Calculated properties

| compound | case | functional | remark | result |
|---|---|---|---|---|
| germanium vacancy close to the Ge(001)/HfO<sub>2</sub> interface | HfO<sub>2</sub>/Ge(001) interface 1 at the upper face of the Ge, 7.5 Å deep in Ge, site with Ge coordination number 4 | HISS | one site in one model; one charge is only metastable; not converged with the cell's size; an unsure charge correction; the same calculation in HSE06 missed its lab check | E<sub>t</sub> − E<sub>v</sub> (-3/-4), Ge 1.26 eV |
| interstitial H near the Ge(110)/GeO<sub>2</sub> interface | distance to interface 2 = 0.9 Å, in a-GeO<sub>2</sub>, CN(O) = 1 at q = +1, CN(O) = 1 at q = -1 | TASK | one site in one model; a metastable level in HSE06; the H stays a proton, with its electrons on the stack's own atoms; the same calculation in HSE06 missed its lab check | E<sub>t</sub> − E<sub>v</sub> (+1/0), Ge 0.61 eV |
| interstitial H near the Ge(001)/SiO<sub>2</sub> interface | distance to interface 2 = 1.0 Å, in a-SiO<sub>2</sub>, CN(O) = 1 at q = +1, CN(Ge) = 1 at q = -1 | TASK | one site in one model; a metastable level in HSE06; its rebonding leaves an atom further out short of a bond; the H stays a proton, with its electrons on the stack's own atoms; its depth differs with its charge; the same calculation in HSE06 missed its lab check | E<sub>t</sub> − E<sub>v</sub> (0/-1), Ge 0.16 eV |